According to r2SCAN+rVV10, SOCl2 adsorbed on Ru(0001), with a full layer of H in fcc hollows (coverage 0.99 per nm², intact) has a net Bader charge on the adsorbate of -0.04 e and a work function change on adsorption of 0.40 eV. According to r2SCAN+rVV10, aniline adsorbed on α-cristobalite SiO2(101) with 4.9 single silanols per nm² (coverage 0.61 per nm², intact) has a net Bader charge on the adsorbate of 0.07 e and a vacuum level shift on adsorption of -0.40 eV.